Within LAK on r²SCAN geometries, an O atom (bonded to 1 In, 1 Ga and 2 Zn at 1.84 to 2.23 Å) in a-InGaZnO4 at a low density of 5.53 g/cm³ (defect-free, quenched sample 2) (remark: such values missed their lab check; a learned potential made the glass) is found to have a NQCC C_Q for ¹⁷O of 1.86 MHz.

the transition state for the gas-phase silylation reaction SiH(CH3)3 + Si2H6 → CH3SiH(CH3)SiH3 + SiH3CH3 (singlet path) was studied in ωB97X-D3(BJ), where its interatomic distance R(Si-C) of the incipient bond equals 2.15 Å and its Si–C Mayer bond order (forming bond) equals 0.59.

Within ωB97X-D3(BJ), the product-side complex on the gas-phase ligand-exchange pathway from BBr3 + AlH3 to BHBr2 + AlH2Br (singlet) is found to have a bond order (Mayer) of the additional Br···Al bonding interaction between the reactants of 0.79 and a Hirshfeld fragment charge (first reactant) of -0.20 e.

A C atom (in a molecule with no bond to the surface; bonded to 2 H and 2 C) of intact adsorbed Si(nPr)Cl3 on a-SiO2 (4.1 OH/nm²) (coverage 0.69 per nm²) was studied in HSE06 ΔSCF on r²SCAN+rVV10 geometries (remark: not checked against measurements; one small patch, and a learned potential made the glass; the surface is metastable, as it has a lower form), where its core-level C 1s binding-energy shift (relative to C bonded to 2 H and 2 C in gaseous Si(nPr)Cl3) equals -0.84 eV.

the gas-phase reaction Al(C2H5)2(CH3O) → AlH(C2H5)(CH3O) + C2H4 was studied in RPBE//PBE0-D3(BJ) (remark: the same calculation in ωB97M-V missed its lab check on main-group barriers), where its enthalpy of activation at 298 K for a single step equals 136.4 kJ/mol.

Within rev-vdW-DF2//r²SCAN+rVV10, the reaction Si-H* + PCl3 → Si-Cl* + PHCl2 on H-terminated Si0.5Ge0.5(100)-(2×1) (one H per dimer atom) (1.22 nm² cell) (remark: not checked against measurements; one random arrangement of the alloy) is found to have a reaction energy to the adsorbed products, relative to the separated reactants of -0.82 eV, a reaction energy between isolated reactants and isolated products of -0.54 eV and an energy cost of desorbing the volatile by-product of 0.28 eV.

Within r²SCAN+rVV10, Al on Se's site in free-standing monolayer 2H-WSe2 is found to have a q at EF = E_VBM + Eg/2 of 0.00 e.

LaNiSb (space group P63/mmc) (r2SCAN structure) was studied in r²SCAN + Boltzmann transport with a constant relaxation time (remark: this method missed its lab check on Hall coefficients for a constant mean free path; the mean Hall coefficient's sign depends on the scattering that is assumed; so anisotropic that a polycrystal's value can lie far from the mean), where its low-field Hall coefficient R0 for H ∥ a at T = 295 K equals 9.29 ×10⁻¹⁰ m³/C, its ordinary weak-field Hall coefficient at 295 K with the field along the c axis (negative for electron-like carriers) equals 17.8 ×10⁻¹⁰ m³/C and its ordinary ⟨RH⟩ (295 K, B → 0, orientation average) equals 12.1 ×10⁻¹⁰ m³/C.

An O atom (bonded to 1 Ga and 3 Zn at 1.87 to 2.11 Å) in amorphous GaZnO_x (Ga/Zn = 1/1) (defect-free, quenched sample 2) was studied in DFT (r2SCAN) (remark: such values missed their lab check; a learned potential made the glass; the sign means little, as η is near 1), where its NQCC C_Q for ¹⁷O equals 3.87 MHz and its η (EFG) equals 0.95.

vacant O site in amorphous In–Ga–Zn oxide (In:Ga:Zn = 1:3:2) (168-atom sample no. 5) was studied in HSE06 + transition-state theory with r²SCAN prefactors (remark: a learned potential made the glass; not checked against measurements), where its activation energy of the defect's diffusivity at charge +2, 100 to 400 °C equals 1.64 eV and its log10 of the diffusion pre-exponential factor D0 in cm²/s, charge state +2, 100 to 400 °C equals -0.7.

Within TASK on r²SCAN geometries, 4H-SiC (P63mc) with In on 2.08% of the Si sites (1.0×10²¹ cm⁻³) (periodic array of neutral dopants, site beside 4 C (hexagonal), at the undoped r2SCAN lattice, site symmetry 3m, no spin-orbit coupling) (remark: not checked against measurements; another form is close in energy, and other methods may prefer it; one dopant per cell can't show mixed charge states) is found to have a number of free holes per dopant atom of 1.

nitrogen outdiffusion at the rhodium (111) surface (the most weakly bound atom of an adsorbed layer of 5.3 N atoms/nm² (3 per cell), with the others left on the surface, from its most stable site 2.15 to 4.3 Å deep to that up to 2.15 Å deep) was studied in rev-vdW-DF2 (remark: not checked against measurements), where its overall activation energy (no ZPE) equals 1.65 eV, its ΔE_ZPE (transition state minus initial state) equals 0 eV and its attempt frequency at 300 °C equals 5.8e+12 s⁻¹.

Within r²SCAN+rVV10, one Mo atom on free-standing monolayer 1H-MoSe2 with a vacancy of one Mo and three of its Se neighbours (cut from the upper face) (where it lands from below) (remark: this method missed its lab check) is found to have a height relative to the layer mid-plane (negative below) of -0.13 Å.

Within DFT (PBEsol), the band of the umbrella of GeH3 bonded to Si (one mode per cell) at the reacting site after the step GeH4(g) → GeH3* + H* (at an adatom and the nearest rest atom (bare Si and bare Si)) on clean Si(111)-2×2 with adatoms (1.5 nm² cell) (remark: not checked against measurements; the product may have lower forms; rough, from few k-points) is found to have an infrared intensity per cell, sum of the two in-plane polarizations of 0.1 km/mol.

Within ωB97M-V/SMD//B3LYP-D4, the aqueous cleavage of the Si-O bond of Si(OH)-O at a corner of the prism Si6O9, on the edge between its two triangles, whose other corners bear H (a cluster model of SiO2) by HF with H3O⁺ (3 further explicit waters, etchant at 1 mol/L, its parts already together, an alternative to the lowest path found, associative path) (remark: this method missed its lab check) is found to have a Gibbs energy of activation at 25 °C taken as the largest increase from the reactants or any preceding minimum of 70.0 kJ/mol.

α-PbO2-type TiO2 with 2 N for O and 1 O vacancy in 8 formula units (lowest arrangement found, stress-free, space group P1) was studied in r²SCAN+rVV10 (remark: not checked against measurements; the α-PbO2-type cell is partly reconstructed; the α-PbO2-type cell's phonons weren't tested), where its mean distance between titanium and its coordinating neighbours equals 1.966 Å and its effective number of neighbours coordinating titanium equals 5.7.

Within rev-vdW-DF2//r²SCAN+rVV10, XeF2 adsorbed on hydroxylated monoclinic ZrO2(-111), with 4.5 bridging OH per nm² (coverage 0.75 per nm², intact) (remark: not checked against measurements; at best metastable, as a reacted form is lower in r2SCAN+rVV10) is found to have a ΔE_ads (negative means binding) of -0.63 eV.

gaseous SiH2(NHtBu)2 (name: bis(tert-butylamino)silane (BTBAS)) was studied in PBE0-D3(BJ)//ωB97X-D3(BJ) (remark: not checked against measurements), where its vertical ionisation energy (VIE) equals 7.99 eV and its adiabatic ionisation energy equals 7.72 eV.

Within RPBE//rev-vdW-DF2, SiH2N(C(CH3)(NCH3))(CH3) adsorbed on Si-terminated IrSi(011) (axes b < a < c) (remark: the same calculation in rev-vdW-DF2 missed its lab check) is found to have a formation energy ΔEf with respect to gaseous CH4, NH3, SiH4 and H2 of 3.58 eV.

the reaction CH3NC(CH2)NCH2* → CH3NC(CH2)NCH* + H* on Ru(10-11) was studied in harmonic transition-state theory on RPBE//rev-vdW-DF2, where its log₁₀ of the forward rate constant kf (s⁻¹) at 200 °C equals 8.6, its log₁₀ of the forward rate constant kf (s⁻¹) at 300 °C equals 9.5, its log₁₀ of the forward rate constant kf (s⁻¹) at 400 °C equals 10.0 and its log10 of the reverse rate coefficient in s⁻¹ per surface site at 300 °C, for unit coverages of the reacting species equals 6.3.

Within rev-vdW-DF2, Al(CH3)2Cl* + TiBr4* → Al(CH3)2BrCl* + TiBr3* on Al3Ti(110) (Al termination) (remark: this method missed its lab check; an adsorbate has partly split; the program warned about an electronic state; only an estimate, as no saddle converged) is found to have an E_act vs. separately adsorbed reactants of 0.62 eV.

the aqueous cleavage of the Si-O bond of Si(OH)F2-OSiH3 (a cluster model of SiO2) by F⁻ (3 further explicit waters, etchant at 1 mol/L, an alternative to the lowest path found, associative path) was studied in DLPNO-CCSD(T)/CBS//B3LYP-D4 plus ωB97M-V/SMD solvation (remark: this method missed its lab check; rough, as a constrained structure stands in for a saddle), where its Gibbs energy of activation at 25 °C taken as the largest increase from the reactants or any preceding minimum equals 88.2 kJ/mol.

Co substituting for Si at the Σ5 (310)[001] symmetric tilt grain boundary in fluorite CoSi2 (one antisite atom per 0.89 nm²) was studied in DFT (r2SCAN) (remark: not checked against measurements; the antisite atom relaxes over 1 Å off that site), where its minimum segregation energy over all sites, relative to a substitutional site in bulk CoSi2 (negative if bound) equals -1.16 eV.

Within ωB97M-V/SMD//B3LYP-D4, the wet-etch step in which aqueous HF2⁻ breaks the Si-Ge bond of the SiGe cluster model SiH2(OH)-GeH3 (3 further explicit waters, etchant at 1 mol/L, associative path) (remark: this method missed its lab check) is found to have a product-complex free energy at 25 °C, referenced to the free reactants of -96.9 kJ/mol.